We ran PBEsol ΔSCF on r2SCAN+rVV10 geometries on a Ru atom (in C9H9O3Ru; bonded to 7 C) of the adsorbed product of the step Ru(dmbd)(CO)3 → C9H9O3Ru* + H* (Ru(dmbd)(CO)3 dissociates at a C-H bond of one of the diene's methyls; dmbd = 2,3-dimethylbutadiene) on Ru(0001)-p(2×2)-O (θ = 1/4, hcp sites) (coverage 0.99 × 10¹⁴ cm⁻²) (remark: its lab check passed, but had no case like this; the product may have lower forms; less sure for a transition metal in a compound) and found that its Ru 3d5/2 core-level binding energy relative to E$_{F}$ (calibrated against one experimental peak) is 280.78 eV and its Ru 3d5/2 CLS relative to the substrate component is 0.79 eV. When a surface Ru atom (bonded to H, 6 Al and 4 Ru; level with the adsorbate-free surface's top heavy atom; one of 2 alike) beside reacted H2S (split into S (on Al and Ru) and 2 × H (on Ru)) on bare (110) face of RuAl (coverage 1.00 × 10¹⁴ cm⁻²) is calculated with RPBE ΔSCF on r2SCAN+rVV10 geometries (remark: its lab check passed, but had no case like this; its calibration, in a metal, may not carry over; other products may be lower), the Ru 3d5/2 core-level binding energy relative to E$_{F}$ (calibrated against one experimental peak) is 278.68 eV.